First-principles data

near-interfacial Si-site C in the SiO<sub>2</sub>/4H-SiC(11-20) system, 0.6 Å into the amorphous SiO2 from interface 2, at a site bonded to 1 C + 3 O
functional: DFT-HSE06
remark: one site in one model; involves a charge that breaks a bond of the interface's own; this method missed its lab check
transition level above valence band of 4H-SiC (0/-1): 2.47 eV
transition level below conduction band of 4H-SiC (0/-1): 0.66 eV
transition level above valence band of amorphous SiO2 (0/-1): 4.59 eV
transition level below conduction band of amorphous SiO2 (0/-1): 2.88 eV